Computed values

compound	symmetry	method	E$_{f}$ [eV per atom]
MgZn3S2Se2	Pmm2	HSE06	-1.05